Q: What does r2SCAN give for In2O2Sr2Te3 in C2/m?
A: The density is 5.792 g/cm³, the mean distance to the nearest neighbour is 2.466 Å, the lattice constant a is 14.11 Å, the lattice constant b is 4.236 Å, the lattice constant c is 9.113 Å and the β of the conventional cell is 120.4 °.

Task: estimate the r2SCAN result for ordered Mg0.875Cd0.125O in Cmmm.
Answer: density 4.330 g/cm³, mean distance to the nearest neighbour 2.091 Å, lattice constant a 6.057 Å, lattice constant b 12.10 Å, lattice constant c 4.297 Å and mean distance from the Cd site to its 6 nearest neighbours 2.228 Å

Q: What does r2SCAN give for ordered Mg1.5Zn0.5SnO4 in R-3m?
A: The density is 5.278 g/cm³, the mean distance to the nearest neighbour is 2.002 Å, the lattice constant a is 6.084 Å, the lattice constant c is 14.83 Å and the mean distance from the Sn site to its 4 nearest neighbours is 1.969 Å.

Q: What does PBEsol give for Y2PbSnO6 in R-3?
A: The density is 6.529 g/cm³, the mean distance to the nearest neighbour is 2.155 Å, the lattice constant a is 5.938 Å, the lattice constant c is 14.98 Å and the mean distance from the Y site to its 6 nearest neighbours is 2.295 Å.

Q: What does r2SCAN give for Ba2H6Zn in P-3m1?
A: The density is 4.771 g/cm³, the mean distance to the nearest neighbour is 2.044 Å, the lattice constant a is 5.522 Å, the lattice constant c is 4.561 Å and the mean distance from the Zn site to its 6 nearest neighbours is 1.848 Å.

Task: estimate the r2SCAN result for Si3Ni2 in I4/mmm.
Answer: density 5.608 g/cm³, mean distance to the nearest neighbour 2.232 Å, lattice constant a 3.232 Å, lattice constant c 11.43 Å and mean distance from the Si site to its first shell of neighbours 2.595 Å

Q: What does r2SCAN give for CdIn4P4S in R3m?
A: The density is 4.697 g/cm³, the mean distance to the nearest neighbour is 2.534 Å, the lattice constant a is 4.172 Å, the lattice constant c is 51.19 Å and the mean distance from the P site to its 4 nearest neighbours is 2.552 Å.

Task: estimate the HSE06 result for Mg2S7Zn5 in R3m.
Answer: density 3.434 g/cm³, mean distance to the nearest neighbour 2.360 Å, lattice constant a 3.881 Å, lattice constant c 66.71 Å and mean distance from the Zn site to its 4 nearest neighbours 2.363 Å

Task: estimate the r2SCAN result for MgSO4 in F-43m.
Answer: density 1.700 g/cm³, mean distance to the nearest neighbour 1.534 Å, lattice constant a 7.776 Å and shortest distance from Mg to another atom 1.907 Å
Measurements on MgSO4 (orthorhombic) find a density of 2.93 g/cm³ (observed density).

Task: estimate the r2SCAN result for CoPd2RuSi2 in P-4m2.
Answer: density 8.730 g/cm³, mean distance to the nearest neighbour 2.372 Å, mean distance from Co to its 8 nearest neighbours 2.467 Å and mean distance from Ru to its 8 nearest neighbours 2.467 Å

Q: What does r2SCAN give for GeTi in Cmcm?
A: The density is 5.585 g/cm³, the mean distance to the nearest neighbour is 2.620 Å, the lattice constant a is 3.605 Å, the lattice constant b is 6.241 Å, the lattice constant c is 6.369 Å and the mean distance from the Ti site to its 10 nearest neighbours is 2.930 Å.
When GeTi (orthorhombic, Pmm2) is measured, the density is 5.86 g/cm³.

Task: estimate the HSE06+D3 result for AlPSSn in P3m1.
Answer: density 3.501 g/cm³, mean distance to the nearest neighbour 2.420 Å, lattice constant a 3.763 Å, lattice constant c 8.073 Å and mean distance from the Sn site to its 4 nearest neighbours 2.532 Å

Q: What does r2SCAN give for CuLaS2 in Pmma?
A: The density is 4.454 g/cm³, the mean distance to the nearest neighbour is 2.532 Å, the lattice constant a is 5.844 Å, the lattice constant b is 5.806 Å, the lattice constant c is 5.858 Å and the mean distance from the Cu site to its 2 nearest neighbours is 2.152 Å.
In the lab, CuLaS2 (monoclinic, P21/c) shows a density of 5.29 g/cm³ (single crystal, directly measured density).

Task: estimate the r2SCAN result for In2SbSn in R3m.
Answer: density 6.670 g/cm³, mean distance to the nearest neighbour 3.071 Å, lattice constant a 4.420 Å, lattice constant c 20.75 Å and mean distance from the In site to its 7 nearest neighbours 3.146 Å

Q: What does r2SCAN give for F6MgSn in R-3?
A: The density is 3.980 g/cm³, the mean distance to the nearest neighbour is 1.971 Å, the lattice constant c is 13.75 Å and the mean distance from the Mg site to its 6 nearest neighbours is 1.980 Å.
In experiments on it, a = 5.31, c = 13.58 Å (LiSbF6 type).

Q: What does r2SCAN give for ordered CdS0.6Se0.2Te0.2 in Imm2?
A: The density is 5.154 g/cm³, the mean distance to the nearest neighbour is 2.597 Å, the lattice constant a is 4.305 Å, the lattice constant b is 4.305 Å, the lattice constant c is 30.08 Å and the mean distance from the Cd site to its 4 nearest neighbours is 2.628 Å.